With HSE06, we obtain for Ti on Al's site next to Zr on Al's site in wurtzite AlN (space group P63mc) (charge 0, spin 1, about Cs symmetry, nucleus: Ti with 4 N at 1.99 to 2.10 Å, part of the defect and with the most spin) (remark: transition-metal guests' couplings missed their lab check; the ground state is unsure; the orbital term is left out, and may be large) a ⁴⁷Ti anisotropic hyperfine coupling b (A∥ = a + 2b) of -4.25 MHz.